Calculated properties

C6Nb3Ta2Ti [Pm], chlorine atom occupying a carbon lattice site (Cl(C)) (next to 1 Nb, 4 Ta and 1 Ti), 8.33% Cl / r²SCAN / electronic density of states near the Fermi level (within about 0.4 eV) 0.303 states/eV per atom
C3MoSi2 [P3m1] / rev-vdW-DF2 / electronic density of states near the Fermi level (within about 0.4 eV) 0.276 states/eV per atom
Ir2PtPdSi4 [Pm] / PBEsol / electronic density of states near the Fermi level (within about 0.4 eV) 0.190 states/eV per atom
B6CoFeNi4 [Cm] / LDA / electronic density of states near the Fermi level (within about 0.4 eV) 0.416 states/eV per atom / spin polarisation near the Fermi level -6.58 % / largest local magnetic moment (spin contribution) 0.778 Bohr magnetons
PtNiCuAl3 [R3m] / vdW-DF2 / electronic density of states near the Fermi level (within about 0.4 eV) 0.490 states/eV per atom
Co3Ni3Pt2 [C2/m] / PBEsol / electronic density of states near the Fermi level (within about 0.4 eV) 1.262 states/eV per atom / spin polarisation near the Fermi level -64.67 % / largest local magnetic moment (spin contribution) 1.735 Bohr magnetons / energy relative to the composition-weighted average of PtNi3 and PtCo3 in their Cmmm forms 0.970 meV atom⁻¹
Hf2NbO8Ti [Pmmm] / r²SCAN / electronic density of states near the Fermi level (within about 0.4 eV) 0.298 states/eV per atom
C3Ge2Si3Sn2 [R3m], arsenic atom occupying a tin lattice site (As(Sn)) (3-fold site), 1 in 8 / PBEsol / electronic density of states near the Fermi level (within about 0.4 eV) 0.158 states/eV per atom